Simulation summary

| Formula | Symmetry | System | Theory | Remark | Result |
|---|---|---|---|---|---|
| NbWSe2Te2 | P3m1 | As_Se (next to 3 Nb), with 12.5% arsenic | vdW-DF | doubtful: the average over energy may be far from the value at the Fermi level itself, and can even change the other way | electronic DOS in a window of about ±0.4 eV centered on the Fermi energy 0.453 states/eV per atom |
| NbSnS3Se | P3m1 | neutral Nb_i, 24-atom cell, chemical potentials of the pure elements | optB88-vdW | doubtful: it includes the strain energy of another functional's geometry | energy of formation 0.0 eV |
| PdPtCd4Zn2 | Pmm2 | - | PBE | - | lattice parameter along the a axis 3.066 Å; lattice parameter b 4.579 Å; lattice parameter c 10.22 Å; mass density 10.21 g/cm^3; mean nearest-neighbour (NN) spacing 2.815 Å; mean bond length at the Zn site for 12-fold coordination 2.932 Å |
| Ni2GaAs | Pmn21 | - | PBE | doubtful | N(EF) 0.407 states/eV per atom |
| SiC(10-10) surface | P63/mmc | 7.4 Å thick | PBEsol | - | electronic DOS in a window of about ±0.2 eV centered on the Fermi energy 0.410 states/eV per atom |
| Bi2Sb2S3Te3 | C2/m | two-dimensional crystal, 1L nanosheet | optB88-vdW | - | CBM depth below vacuum 4.9 eV |
| In2AlP2As(11-20) surface | P3m1 | 4.2 Å thick | PBE | - | valence band maximum below the vacuum level 5.5 eV |
| β-Sn3N4 | - | - | PBE | - | theoretical E_LUMO − E_HOMO 0.167 eV |
| face-centered cubic Ru(001) surface | - | 13.1 Å thick | PBE | - | electronic DOS in a window of about ±0.2 eV centered on the Fermi energy 1.314 states/eV per atom |
| AgSnSe2 | R-3m | In substituting for Sn, 1 in 7 | PET-OMat-S (machine-learned potential) | - | substitutional energy -0.2 eV |
| YScO3 | R32 | Cl_O (site 1 of 2), 1 in every 18 substituted | r²SCAN | - | substitutional energy 4.5 eV |
| Ge7Si | Cmm2 | neutral Ge vacancy (site 3 of 5), 32-atom cell, Ge-rich | PBEsol | - | energy of formation 2.4 eV |
| In2Ge2O7 | Fd-3m | - | r²SCAN | - | formation enthalpy -1.8 eV per atom |
| AgPtAu | C2/c | - | r²SCAN | - | V/N 17 A^3/atom |
| Cu2O | Pn-3m | Zn substituting for Cu, 1 in 16 | PBEsol | - | lattice parameter along the a axis 4.254 Å; average nearest-neighbor distance at the 2-coordinate dopant site 1.980 Å; change in average atomic volume 0.652 % |
| NiPt(100) surface | C2/m | 17.4 Å thick | PBE | - | electronic DOS in a window of about ±0.2 eV centered on the Fermi energy 1.550 states/eV per atom; spin polarization P close to the Fermi level -63.49 %; maximum spin magnetic moment on a single atom 0.857 μB |
| ScGaYAlN4 | Pm | - | r²SCAN | - | V/N 13 A^3/atom |
| Al3Sb2P(110) surface | Cmc21 | 12.5 Å thick | PBE | - | valence band maximum below the vacuum level 5.1 eV |
| PdNiGe2(100) surface | Pmn21 | 3.5 Å thick | PBEsol | - | E_surf 1.3 J/m2 |
| Hg3SSeTe | P3m1 | (11-20) surface, 8.9 Å film | PBEsol | doubtful: it includes the strain energy of another functional's geometry | E_surf 0.2 J/m2 |
| Ga2AlAs3(100) surface | I-4m2 | 6.1 Å thick | PBE | - | valence band maximum below the vacuum level 5.1 eV |
| PtNiSi2(100) surface | Pmn21 | 7.0 Å thick | SevenNet-0 (machine-learned potential) | - | E_surf 1.0 J/m2 |
| CaCuP(11-20) surface | P63/mmc | 6.1 Å thick | SCAN | - | CBM depth below vacuum 3.6 eV |
| MgCd3Hg2Zn2Te8 | C2 | - | PBE | - | formation enthalpy -0.4 eV per atom |